Simulation summary

At the harmonic transition-state theory on optB88-vdW//rev-vdW-DF2 level, *N2O → *NO + *N on Mo(110) predosed with oxygen to 10.7 atoms nm⁻² (cell cross-section 1.12 nm^2) (remark: the same calculation in rev-vdW-DF2 missed its lab check on clean surfaces' barriers; the layer rearranges into a higher form than its reference, and a lower one may exist; an adsorbed state may be short-lived; it may split as it lands; the layer has a lower arrangement that the search missed; the barrier may be far too high, as the path may not begin at the reactant's lowest pose; the barrier may be far too high, as the top wasn't joined to the reactant; no saddle, as the path falls straight to the products) shows a log10(kf/s⁻¹) at 200 °C of 7.3, a log10(kf/s⁻¹) at 300 °C of 8.5 and a log10(kf/s⁻¹) at 400 °C of 9.3.
At the harmonic transition-state theory on rev-vdW-DF2 level, HCOOH* → HCOO* + H* on Rh(211) precovered with 9.4 CO/nm² (cell cross-section 1.07 nm^2) (remark: this method missed its lab check on clean surfaces' barriers) shows a log10(kf/s⁻¹) at 200 °C of 1.4, a log10(kf/s⁻¹) at 300 °C of 3.2, a log10(kf/s⁻¹) at 400 °C of 4.5, a log10 of the site-normalized backward rate constant in s⁻¹ at unit coverages, 300 °C of 5.2 and a log10 γ (reaction probability per gas-phase collision with the surface, no blocking by the layer, 300 °C) of -7.3.
At the harmonic transition-state theory on rev-vdW-DF2 level, the decomposition SiI3N(CH3)2* → N(CH3)2* + SiI3* on MoSi2(110) (tetragonal, Mo/Si-terminated) (remark: this method missed its lab check on barriers) shows a log10(kf/s⁻¹) at 200 °C of 1.8, a log10(kf/s⁻¹) at 300 °C of 3.7, a log10(kf/s⁻¹) at 400 °C of 5.1, a log10 of the site-normalized backward rate constant in s⁻¹ at unit coverages, 300 °C of -0.4 and a log10 of the reactive sticking coefficient at 300 °C of 0.0.
According to harmonic transition-state theory on r2SCAN+rVV10//rev-vdW-DF2, the CH3NH2* → CH2NH2* + H* step on the (001) face of Al/Cu-terminated η2-CuAl, indexed with b < c < a (remark: the same calculation in rev-vdW-DF2 missed its lab check on barriers) has a log10(kf/s⁻¹) at 200 °C of -3.1, a log10(kf/s⁻¹) at 300 °C of -0.5, a log10(kf/s⁻¹) at 400 °C of 1.3, a log10 of the site-normalized backward rate constant in s⁻¹ at unit coverages, 300 °C of -0.6 and a log10 of the reactive sticking coefficient at 300 °C of -4.9.